DFT results

Crystal & Symmetry & System & Theory & Remark & Result \\
\hline
Zr2PdSb3 & P-4m2 & (001) surface & RPBE & on (001), nearest to Sb and Zr & RPBE activation energy for H2 dissociation from the gas phase 1.10 eV; RPBE energy of the H2 dissociation transition state relative to the gas-phase molecule and clean surface 1.10 eV; RPBE energy of H2 fragments coadsorbed on neighboring sites 0.61 eV \\
thortveitite-type Cu2As2O7 & - & (110) surface & RPBE & on (110), next to Cu and O & RPBE activation energy for H2 dissociation from the gas phase 0.66 eV; RPBE energy of the H2 dissociation transition state relative to the gas-phase molecule and clean surface 0.66 eV; RPBE energy of H2 fragments coadsorbed on neighboring sites 0.17 eV \\
NiIr2 & Immm, No. 71 & (110) surface & RPBE & on (110), nearest to Ir & RPBE activation energy for H2 dissociation from the gas phase 0.14 eV; RPBE energy of the H2 dissociation transition state relative to the gas-phase molecule and clean surface 0.14 eV \\
Hf2NiGa3 & Cm, No. 8 & (20-1) surface & RPBE & on the first side of (20−1), next to Ga and Hf & RPBE activation energy for H2 dissociation from the gas phase 0.14 eV; dissociation barrier of adsorbed H2 (RPBE) 0.36 eV; RPBE energy of the H2 dissociation transition state relative to the gas-phase molecule and clean surface 0.14 eV; RPBE energy of H2 fragments coadsorbed on neighboring sites -0.27 eV \\
CaCu2Sn2 & C2/m, No. 12 & (40-1) surface & RPBE & on (40−1), next to Cu & RPBE activation energy for H2 dissociation from the gas phase 1.05 eV; RPBE energy of the H2 dissociation transition state relative to the gas-phase molecule and clean surface 1.05 eV; RPBE energy of H2 fragments coadsorbed on neighboring sites 0.78 eV \\
ZrMoN & P4/nmm, No. 129 & (001) surface & RPBE & on (001), next to N and Zr & RPBE activation energy for H2 dissociation from the gas phase 0.827 eV; RPBE energy of the H2 dissociation transition state relative to the gas-phase molecule and clean surface 0.83 eV; RPBE energy of H2 fragments coadsorbed on neighboring sites 0.79 eV \\
Er2Cu11Ga6 & R-3m, No. 166 & (10-11) surface & RPBE & on (10−11), next to Er and Ga & RPBE activation energy for H2 dissociation from the gas phase 0.43 eV; dissociation barrier of adsorbed H2 (RPBE) 0.51 eV; RPBE energy of the H2 dissociation transition state relative to the gas-phase molecule and clean surface 0.43 eV; RPBE energy of H2 fragments coadsorbed on neighboring sites 0.03 eV \\
Ca2CoRu3B4 & P-4m2, No. 115 & (001) surface & RPBE & on the second side of (001), next to B and Ca & RPBE activation energy for H2 dissociation from the gas phase 0.73 eV; RPBE energy of the H2 dissociation transition state relative to the gas-phase molecule and clean surface 0.73 eV; RPBE energy of H2 fragments coadsorbed on neighboring sites 0.38 eV \\
MnP-type RhGe & - & (011) surface & RPBE & on (011), next to Rh & RPBE activation energy for H2 dissociation from the gas phase 0.269 eV; RPBE energy of the H2 dissociation transition state relative to the gas-phase molecule and clean surface 0.27 eV; RPBE energy of H2 fragments coadsorbed on neighboring sites 0.21 eV \\
Sc2Ni12P7 & P-6, No. 174 & (12-31) surface & RPBE & on the Ni2P3 side of (12−31), nearest to Ni & RPBE activation energy for H2 dissociation from the gas phase 0.17 eV \\
W2AlSi3 & P3112, No. 151 & (0001) surface & the study of a molecule's splitting in DFT (RPBE, on a path from the gas that only a learned potential relaxed) & on the WSi2 side of (0001) & RPBE activation energy for H2 dissociation from the gas phase 0.00 eV \\
BiRu2O6 & P-31m, No. 162 & (0001) surface & RPBE & on (0001), nearest to Bi and O & RPBE activation energy for H2 dissociation from the gas phase 0.798 eV; RPBE energy of the H2 dissociation transition state relative to the gas-phase molecule and clean surface 0.80 eV \\